Calculated properties

With PBEsol, we obtain for Cd6Si2N in Fm-3m a lowest optical-branch frequency at the BZ center (negative for an imaginary mode) of -47.07 1/cm.

Calculations on RhPt₃Zn₄ in P4/mmm with HSEsol yield a theoretical bandgap energy of 0.00 eV.

With PBEsol, we obtain for Mn₄CoGa in C2/m (remark: doubtful) a lattice parameter a of 7.953 Å, a lattice constant b of 3.616 Å, a length of lattice vector c of 4.945 Å, a density of 8.674 g/cm3, an average nearest-neighbour interatomic distance of 2.391 Å and an avg. distance from Co to its 12 NNs of 2.478 Å.

Calculations on MoS2 in R3m (on the lattice of MoSe2) with optB88-vdW yield a theoretical bandgap energy of 0.40 eV.

With WC, we obtain for Y₃Sc₃RhSi₂ in P6̄2m an average volume per atom of 21.9 Å³/atom.

With r2SCAN, we obtain for CdPb₃S₄ in Pm3̄m a density of states N(E) averaged over approximately EF ± 0.4 eV of 0.087 states/eV per atom and a max. Γ phonon freq. (computed cell) of 136.9 1/cm.

Calculations on Y₂ScAg in P4mm with HSE06 yield a density of states N(E) averaged over approximately EF ± 0.2 eV of 1.083 states/eV per atom and a Fermi velocity averaged over the Fermi surface of 2.779 10⁵ m/s.

Calculations on HfZrCN in P6̄m2 with HSE06 (remark: doubtful: it includes the strain energy of another functional's geometry) yield a ΔEf of -1.28 eV/atom.